First-principles data

We ran r2SCAN on monoclinic NbO(PO4) and found that its mean Bader basin volume (Nb) is 8.9 Å³, its mean Bader basin volume (P) is 2.8 Å³ and its mean Bader basin volume (O) is 16.4 Å³.
When FeGaF6 (R-3) is calculated with r²SCAN+U, the mean Bader basin volume (Fe) is 7.2 Å³, the mean Bader basin volume (Ga) is 6.4 Å³ and the mean Bader basin volume (F) is 13.8 Å³.
When Na3HfF8 (Cmcm) is calculated with r2SCAN, the mean Bader basin volume (Na) is 8.6 Å³, the mean Bader basin volume (Hf) is 9.8 Å³ and the mean Bader basin volume (F) is 17.5 Å³.
When La4PTe2Se (P2/m) is calculated with r²SCAN+rVV10, the mean Bader basin volume (La) is 23.9 Å³, the mean Bader basin volume (P) is 32.8 Å³, the mean Bader basin volume (Te) is 42.1 Å³ and the mean Bader basin volume (Se) is 33.2 Å³.
When MgAu8In2 (Immm) is calculated with r2SCAN, the mean Bader basin volume (Mg) is 5.5 Å³, the mean Bader basin volume (Au) is 20.8 Å³ and the mean Bader basin volume (In) is 17.9 Å³.
We ran r²SCAN+rVV10 on Tl2GeAs2S6 (P-3) and found that its mean Bader basin volume (Tl) is 28.8 Å³, its mean Bader basin volume (Ge) is 11.3 Å³, its mean Bader basin volume (As) is 18.3 Å³ and its mean Bader basin volume (S) is 26.0 Å³.
When K3TlBr6 (P21/c) is calculated with r²SCAN+rVV10, the mean Bader basin volume (K) is 22.0 Å³, the mean Bader basin volume (Tl) is 19.4 Å³ and the mean Bader basin volume (Br) is 42.4 Å³.
We ran r²SCAN+rVV10 on Rb3In2I5 (C2/m) and found that its mean Bader basin volume (Rb) is 30.3 Å³, its mean Bader basin volume (In) is 33.9 Å³ and its mean Bader basin volume (I) is 58.7 Å³.
When CuAg3Au2 (P-1) is calculated with r2SCAN, the mean Bader basin volume (Cu) is 12.5 Å³, the mean Bader basin volume (Ag) is 16.1 Å³ and the mean Bader basin volume (Au) is 18.9 Å³.
When BaRhPtSn2 (P4/nmm) is calculated with r2SCAN, the mean Bader basin volume (Ba) is 25.2 Å³, the mean Bader basin volume (Rh) is 22.8 Å³, the mean Bader basin volume (Pt) is 27.7 Å³ and the mean Bader basin volume (Sn) is 21.5 Å³.
We ran r²SCAN+U on KNa2CrO4 (I222) and found that its mean Bader basin volume (K) is 19.4 Å³, its mean Bader basin volume (Na) is 9.0 Å³, its mean Bader basin volume (Cr) is 7.7 Å³ and its mean Bader basin volume (O) is 18.3 Å³.
When La6ZnSb2 (P-62m) is calculated with r²SCAN+rVV10, the mean Bader basin volume (La) is 29.7 Å³, the mean Bader basin volume (Zn) is 30.8 Å³ and the mean Bader basin volume (Sb) is 41.9 Å³.
We ran r2SCAN on Zn3TeS2 (Cc) and found that its mean Bader basin volume (Zn) is 14.3 Å³, its mean Bader basin volume (Te) is 36.9 Å³ and its mean Bader basin volume (S) is 26.9 Å³.
We ran r2SCAN on NbW2 (Fmmm) and found that its mean Bader basin volume (Nb) is 14.9 Å³ and its mean Bader basin volume (W) is 17.3 Å³.
When SnSb2F8 (C2/m) is calculated with r²SCAN+rVV10, the mean Bader basin volume (Sn) is 22.4 Å³, the mean Bader basin volume (Sb) is 17.9 Å³ and the mean Bader basin volume (F) is 15.2 Å³.
When Li3CeY2Se6 (C2/m) is calculated with r2SCAN, the mean Bader basin volume (Li) is 4.2 Å³, the mean Bader basin volume (Ce) is 20.6 Å³, the mean Bader basin volume (Y) is 15.1 Å³ and the mean Bader basin volume (Se) is 37.4 Å³.